Computed values

Calculations on holes in Nb2Ru3Sn2 in R3m with HSE06 with spin–orbit coupling yield a thermopower at room temperature for a doping level of 1e+18 cm⁻³ of 547 uV/K, a thermopower at room temperature for a doping level of 1e+19 cm⁻³ of 355 uV/K, a thermopower at room temperature for a doping level of 1e+20 cm⁻³ of 192 uV/K and a thermopower at room temperature for a doping level of 1e+21 cm⁻³ of 52 uV/K. With r2SCAN with spin–orbit coupling, we obtain for holes in Ba3SSe2 in Immm a thermopower at room temperature for a doping level of 1e+18 cm⁻³ of 560 uV/K, a thermopower at room temperature for a doping level of 1e+19 cm⁻³ of 364 uV/K, a thermopower at room temperature for a doping level of 1e+20 cm⁻³ of 189 uV/K and a thermopower at room temperature for a doping level of 1e+21 cm⁻³ of 87 uV/K. With HSE06 with spin–orbit coupling, we obtain for electrons in zinc-blende AlAs in F-43m a thermopower at room temperature for a doping level of 1e+18 cm⁻³ of -455 uV/K, a thermopower at room temperature for a doping level of 1e+19 cm⁻³ of -261 uV/K, a thermopower at room temperature for a doping level of 1e+20 cm⁻³ of -97 uV/K and a thermopower at room temperature for a doping level of 1e+21 cm⁻³ of -28 uV/K. Calculations on holes in CdMg2Se2Te in Cmc21 with r2SCAN with spin–orbit coupling yield a thermopower at room temperature for a doping level of 1e+18 cm⁻³ of 562 uV/K, a thermopower at room temperature for a doping level of 1e+19 cm⁻³ of 368 uV/K, a thermopower at room temperature for a doping level of 1e+20 cm⁻³ of 196 uV/K and a thermopower at room temperature for a doping level of 1e+21 cm⁻³ of 64 uV/K. With HSE06 with spin–orbit coupling, we obtain for holes in CdTe5Zn4 in P3m1 a thermopower at room temperature for a doping level of 1e+18 cm⁻³ of 339 uV/K, a thermopower at room temperature for a doping level of 1e+19 cm⁻³ of 146 uV/K and a thermopower at room temperature for a doping level of 1e+20 cm⁻³ of 51 uV/K. With r2SCAN with spin–orbit coupling, we obtain for holes in O5SiZn2 in Imm2 (remark: The holes are so heavy that they may hop rather than move in bands, which the calculation assumes) a thermopower at room temperature for a doping level of 1e+18 cm⁻³ of 775 uV/K, a thermopower at room temperature for a doping level of 1e+19 cm⁻³ of 577 uV/K, a thermopower at room temperature for a doping level of 1e+20 cm⁻³ of 378 uV/K and a thermopower at room temperature for a doping level of 1e+21 cm⁻³ of 177 uV/K. Calculations on holes in CaO8Sr2V2 in R-3m with r2SCAN with spin–orbit coupling yield a thermopower at room temperature for a doping level of 1e+18 cm⁻³ of 746 uV/K, a thermopower at room temperature for a doping level of 1e+19 cm⁻³ of 548 uV/K, a thermopower at room temperature for a doping level of 1e+20 cm⁻³ of 353 uV/K and a thermopower at room temperature for a doping level of 1e+21 cm⁻³ of 173 uV/K. Calculations on holes in CaO3Sn2 in Pnma with r2SCAN with spin–orbit coupling yield a thermopower at room temperature for a doping level of 1e+18 cm⁻³ of 606 uV/K, a thermopower at room temperature for a doping level of 1e+19 cm⁻³ of 408 uV/K, a thermopower at room temperature for a doping level of 1e+20 cm⁻³ of 216 uV/K and a thermopower at room temperature for a doping level of 1e+21 cm⁻³ of 67 uV/K. Calculations on n-type conduction in Cu2MgSe2 in R-3m with r2SCAN with spin–orbit coupling (remark: The undoped crystal's own electrons and holes change the coefficient by 10 μV/K or more up to 10¹⁸ per cm³ at 900 K, and the second set's often at heavier doping and lower temperature too. Those values hang on the gap, and on giving electrons and holes the same relaxation time. r2SCAN usually makes a gap too narrow. HSE06 gives these bands a gap of 1.27 eV) yield a thermopower at room temperature for a doping level of 1e+18 cm⁻³ of -204 uV/K and a thermopower at room temperature for a doping level of 1e+19 cm⁻³ of -68 uV/K. Calculations on n-type conduction in NaO2Y in C2/c with r2SCAN with spin–orbit coupling yield a thermopower at room temperature for a doping level of 1e+18 cm⁻³ of -575 uV/K, a thermopower at room temperature for a doping level of 1e+19 cm⁻³ of -378 uV/K, a thermopower at room temperature for a doping level of 1e+20 cm⁻³ of -192 uV/K and a thermopower at room temperature for a doping level of 1e+21 cm⁻³ of -63 uV/K. With r2SCAN with spin–orbit coupling, we obtain for holes in InNaO2 in R-3m a thermopower at room temperature for a doping level of 1e+18 cm⁻³ of 840 uV/K, a thermopower at room temperature for a doping level of 1e+19 cm⁻³ of 642 uV/K, a thermopower at room temperature for a doping level of 1e+20 cm⁻³ of 444 uV/K and a thermopower at room temperature for a doping level of 1e+21 cm⁻³ of 253 uV/K. With r2SCAN with spin–orbit coupling, we obtain for n-type conduction in tetragonal perovskite BaO3Ti a thermopower at room temperature for a doping level of 1e+18 cm⁻³ of -536 uV/K, a thermopower at room temperature for a doping level of 1e+19 cm⁻³ of -340 uV/K, a thermopower at room temperature for a doping level of 1e+20 cm⁻³ of -161 uV/K and a thermopower at room temperature for a doping level of 1e+21 cm⁻³ of -35 uV/K. With r2SCAN with spin–orbit coupling, we obtain for n-type conduction in perovskite BaO3Sn a thermopower at room temperature for a doping level of 1e+18 cm⁻³ of -286 uV/K, a thermopower at room temperature for a doping level of 1e+19 cm⁻³ of -115 uV/K and a thermopower at room temperature for a doping level of 1e+20 cm⁻³ of -30 uV/K. Calculations on n-type conduction in HN2P in P212121 with r2SCAN with spin–orbit coupling yield a thermopower at room temperature for a doping level of 1e+18 cm⁻³ of -540 uV/K, a thermopower at room temperature for a doping level of 1e+19 cm⁻³ of -347 uV/K, a thermopower at room temperature for a doping level of 1e+20 cm⁻³ of -186 uV/K and a thermopower at room temperature for a doping level of 1e+21 cm⁻³ of -56 uV/K. With HSE06 with spin–orbit coupling, we obtain for holes in Ag2CdGeTe4 in I-4 a thermopower at room temperature for a doping level of 1e+18 cm⁻³ of 423 uV/K, a thermopower at room temperature for a doping level of 1e+19 cm⁻³ of 239 uV/K, a thermopower at room temperature for a doping level of 1e+20 cm⁻³ of 96 uV/K and a thermopower at room temperature for a doping level of 1e+21 cm⁻³ of 29 uV/K. Calculations on holes in Br3In in C2/m with HSE06 with spin–orbit coupling yield a thermopower at room temperature for a doping level of 1e+18 cm⁻³ of 740 uV/K, a thermopower at room temperature for a doping level of 1e+19 cm⁻³ of 542 uV/K, a thermopower at room temperature for a doping level of 1e+20 cm⁻³ of 345 uV/K and a thermopower at room temperature for a doping level of 1e+21 cm⁻³ of 155 uV/K. With HSE06 with spin–orbit coupling, we obtain for holes in Ba2GeSe4 in P21/m a thermopower at room temperature for a doping level of 1e+18 cm⁻³ of 493 uV/K, a thermopower at room temperature for a doping level of 1e+19 cm⁻³ of 298 uV/K, a thermopower at room temperature for a doping level of 1e+20 cm⁻³ of 131 uV/K and a thermopower at room temperature for a doping level of 1e+21 cm⁻³ of 28 uV/K. Calculations on holes in Tl2PbZrS4 in C2/c with HSE06 with spin–orbit coupling yield a thermopower at room temperature for a doping level of 1e+18 cm⁻³ of 374 uV/K, a thermopower at room temperature for a doping level of 1e+19 cm⁻³ of 186 uV/K, a thermopower at room temperature for a doping level of 1e+20 cm⁻³ of 56 uV/K and a thermopower at room temperature for a doping level of 1e+21 cm⁻³ of 23 uV/K. Calculations on holes in CaH2O7P2 in C2/c with r2SCAN with spin–orbit coupling (remark: The holes are so heavy that they may hop rather than move in bands, which the calculation assumes) yield a thermopower at room temperature for a doping level of 1e+18 cm⁻³ of 763 uV/K, a thermopower at room temperature for a doping level of 1e+19 cm⁻³ of 565 uV/K, a thermopower at room temperature for a doping level of 1e+20 cm⁻³ of 367 uV/K and a thermopower at room temperature for a doping level of 1e+21 cm⁻³ of 172 uV/K. Calculations on n-type conduction in F8LaSb in P21/m with HSE06 with spin–orbit coupling yield a thermopower at room temperature for a doping level of 1e+18 cm⁻³ of -488 uV/K, a thermopower at room temperature for a doping level of 1e+19 cm⁻³ of -292 uV/K, a thermopower at room temperature for a doping level of 1e+20 cm⁻³ of -120 uV/K and a thermopower at room temperature for a doping level of 1e+21 cm⁻³ of -31 uV/K. With r2SCAN with spin–orbit coupling, we obtain for n-type conduction in Cu2MgS3SeSi in Cm a thermopower at room temperature for a doping level of 1e+18 cm⁻³ of -322 uV/K, a thermopower at room temperature for a doping level of 1e+19 cm⁻³ of -143 uV/K, a thermopower at room temperature for a doping level of 1e+20 cm⁻³ of -42 uV/K and a thermopower at room temperature for a doping level of 1e+21 cm⁻³ of -56 uV/K. Calculations on holes in Ge3SeTe2 in C2/m with r2SCAN with spin–orbit coupling (remark: The undoped crystal's own electrons and holes change the coefficient by 10 μV/K or more up to 10¹⁸ per cm³ at 300 K, up to 10¹⁹ at 600 K and up to 10²⁰ at 900 K, and the second set's often at heavier doping and lower temperature too. Those values hang on the gap, and on giving electrons and holes the same relaxation time. r2SCAN usually makes a gap too narrow. HSE06 gives these bands a gap of 0.31 eV) yield a thermopower at room temperature for a doping level of 1e+18 cm⁻³ of 171 uV/K, a thermopower at room temperature for a doping level of 1e+19 cm⁻³ of 78 uV/K, a thermopower at room temperature for a doping level of 1e+20 cm⁻³ of 89 uV/K and a thermopower at room temperature for a doping level of 1e+21 cm⁻³ of 33 uV/K. With HSE06 with spin–orbit coupling, we obtain for holes in FLiO4SiSr2 in P21/m a thermopower at room temperature for a doping level of 1e+18 cm⁻³ of 668 uV/K, a thermopower at room temperature for a doping level of 1e+19 cm⁻³ of 470 uV/K, a thermopower at room temperature for a doping level of 1e+20 cm⁻³ of 273 uV/K and a thermopower at room temperature for a doping level of 1e+21 cm⁻³ of 98 uV/K. With HSE06 with spin–orbit coupling, we obtain for n-type conduction in B4HfIr3 in P63/m a thermopower at room temperature for a doping level of 1e+18 cm⁻³ of 8 uV/K, a thermopower at room temperature for a doping level of 1e+19 cm⁻³ of 8 uV/K, a thermopower at room temperature for a doping level of 1e+20 cm⁻³ of 9 uV/K and a thermopower at room temperature for a doping level of 1e+21 cm⁻³ of 13 uV/K.